Simulation summary

Compound	Case	Theory	Remark	Result
*HCO → *CO + *H on the Si/Ti-terminated Ti$_{5}$Si$_{3}$(0001) facet	-	rev-vdW-DF2	the program warned about an electronic state	C-H bond length in the transition state (breaking bond) 1.42 Å; abs(ν$_{imag}$) at the TS, rigid slab 335 cm-1; transition-state net Bader charge of the adsorbate -1.29 e; ΔE$_{ZPE}$‡ for the forward reaction -0.14 eV
the reaction Ru(C2H5)Cp(CO)2* + O* → Ru(C2H4)Cp(CO)2* + OH* on Ru(0001) precovered with 7.5 O per nm²	1.59 nm² cell	rev-vdW-DF2	-	C-H bond length in the transition state (breaking bond) 1.55 Å; H–O distance in the transition state, forming bond 1.12 Å; abs(ν$_{imag}$) at the TS, rigid slab 834 cm-1; ΔE$_{ZPE}$‡ for the forward reaction -0.26 eV
decomposition of surface-bound CH$_{3}$OH to surface-bound CH$_{2}$OH and H on Mo(110) with 8.0 coadsorbed O atoms per nm²	slab cell with a surface area of 1.12 nm²	rev-vdW-DF2	-	C-H bond length in the transition state (breaking bond) 1.52 Å; abs(ν$_{imag}$) at the TS, rigid slab 1013 cm-1; transition-state net Bader charge of the adsorbate -0.30 e; ΔE$_{ZPE}$‡ for the forward reaction -0.17 eV
Co(CH$_{2}$CHCH$_{2}$)(CO)$_{3}$* → Co(CH$_{2}$CHCH)(CO)$_{3}$* + H* on Si-terminated CoSi$_{2}$(111) with 8.1 H nm⁻² preadsorbed	slab cell with a surface area of 1.49 nm²	rev-vdW-DF2	the layer has a lower arrangement that the search missed; the barrier may be far too high, as the path may not begin at the reactant's lowest pose	C-H bond length in the transition state (breaking bond) 1.57 Å; abs(ν$_{imag}$) at the TS, rigid slab 777 cm-1; transition-state net Bader charge of the adsorbate -1.15 e; ΔE$_{ZPE}$‡ for the forward reaction -0.13 eV
reaction Ni(acac)2* → Ni(CH3C(O)CC(CH3)O)(acac)* + H* on Al/Ni-terminated NiAl(110) precovered with 11.0 H per nm²	1.64 nm² cell, acac: acetylacetonate	rev-vdW-DF2	-	C-H bond length in the transition state (breaking bond) 1.62 Å; abs(ν$_{imag}$) at the TS, rigid slab 849 cm-1; transition-state net Bader charge of the adsorbate -1.47 e; ΔE$_{ZPE}$‡ for the forward reaction -0.16 eV
CHCCHCCH* → CHCCHCC* + H* on Ir(100)	-	rev-vdW-DF2	-	C-H bond length in the transition state (breaking bond) 1.51 Å; abs(ν$_{imag}$) at the TS, rigid slab 863 cm-1; transition-state net Bader charge of the adsorbate -0.79 e; ΔE$_{ZPE}$‡ for the forward reaction -0.14 eV
H transfer from adsorbed CH$_{3}$CCH$_{2}$ to the Ni/Si-terminated NiSi(010) surface (unit cell with b < a < c) to give CH$_{3}$CCH* and H*	-	rev-vdW-DF2	-	C-H bond length in the transition state (breaking bond) 1.46 Å; abs(ν$_{imag}$) at the TS, rigid slab 843 cm-1; transition-state net Bader charge of the adsorbate -1.35 e; ΔE$_{ZPE}$‡ for the forward reaction -0.14 eV
reaction Rh(EtCp)(cod)* → Rh(cyclo[CH2CH2CHCHCH2CHCHCH])(EtCp)* + H* on Rh(111) precovered with 5.7 CO per nm²	1.57 nm² cell, cod: 1,5-cyclooctadiene	rev-vdW-DF2	the barrier may be too high, as the path starts above the reactants' lowest state	C-H bond length in the transition state (breaking bond) 1.57 Å; abs(ν$_{imag}$) at the TS, rigid slab 871 cm-1; transition-state net Bader charge of the adsorbate 0.58 e; ΔE$_{ZPE}$‡ for the forward reaction -0.14 eV
adsorbed CH$_{3}$CHCHC(CH$_{3}$)O → adsorbed CH$_{3}$CCHC(CH$_{3}$)O + adsorbed H on η2-CuAl(001) with Al/Cu termination, lattice axes labelled so that b < c < a	-	rev-vdW-DF2	-	C-H bond length in the transition state (breaking bond) 1.85 Å; abs(ν$_{imag}$) at the TS, rigid slab 594 cm-1; transition-state net Bader charge of the adsorbate -1.69 e; ΔE$_{ZPE}$‡ for the forward reaction -0.17 eV
reaction Hf(CH3)2Cp2* → Hf(cyclo[CCHCHCHCH])(CH3)2(Cp)* + H* on Hf/N-terminated HfN(100)	-	rev-vdW-DF2	the saddle has no imaginary mode on a rigid slab	C-H bond length in the transition state (breaking bond) 1.32 Å; transition-state net Bader charge of the adsorbate -0.99 e; ΔE$_{ZPE}$‡ for the forward reaction -0.17 eV
the reaction CH3CHCHC* → CH2CHCHC* + H* on Al/Cu-terminated θ-CuAl2(101)	-	rev-vdW-DF2	-	C-H bond length in the transition state (breaking bond) 1.57 Å; abs(ν$_{imag}$) at the TS, rigid slab 998 cm-1; transition-state net Bader charge of the adsorbate -2.15 e; ΔE$_{ZPE}$‡ for the forward reaction -0.17 eV
CH$_{2}$CHCO* + O* → CHCHCO* + OH* step on the (111) surface of Ni	-	rev-vdW-DF2	-	C-H bond length in the transition state (breaking bond) 1.44 Å; H–O distance in the transition state, forming bond 1.28 Å; abs(ν$_{imag}$) at the TS, rigid slab 1569 cm-1; transition-state net Bader charge of the adsorbate -1.39 e; ΔE$_{ZPE}$‡ for the forward reaction -0.14 eV